According to r²SCAN+U, RbK2Cu2F7 (I4/mmm) has an atomic volume of 14.7 Å^3/atom. According to r2SCAN, orthorhombic B4Cr3Mo3 (#38) has an atomic volume of 10.2 Å^3/atom. At the r2SCAN level, trigonal CoS6Ti3 (#163) shows an atomic volume of 17.2 Å^3/atom. According to r²SCAN+rVV10, monoclinic CsGeKS2Se (#12) has an atomic volume of 31.3 Å^3/atom.